## CoS [#216]
r²SCAN+rVV10 results
magnetic moment: 0.00 μB/atom

## Na3Dy4Cu24AuO32 [#204]
r²SCAN+U results
density: 7.15 g/cm³
energy above competing phases: 63 meV/atom

## Ni5Al2O8 [#71], (101) slab
r²SCAN+U results
surface energy: 2.15 J/m2

## rock-salt HfN, compare: structure
RPBE against the same structure relaxed again results
energy in RPBE above the lower structure in its try's report: 24 meV per atom

## ZnI2 [I41/acd]
r²SCAN+rVV10 results
formation energy: -0.67 eV/atom
lab value: formation enthalpy = -208 kJ/mol, or -0.719 eV/atom (298 K)

## SiSe [#63]
r²SCAN+rVV10 results
density: 3.62 g/cm³
energy above competing phases: 49 meV/atom
cohesive energy: 4.09 eV/atom

## Sc7As3Se [P4/nmm]
r²SCAN results
shear modulus: 54 GPa
Young's modulus: 134 GPa

## Ta3V3MoSe14 [#146]
r²SCAN+D4 results
formation energy: -0.87 eV/atom